Compound; Space group; Method; Computed band gap [eV]
Ga₂Al; C2/m, No. 12; HSE06; 0.00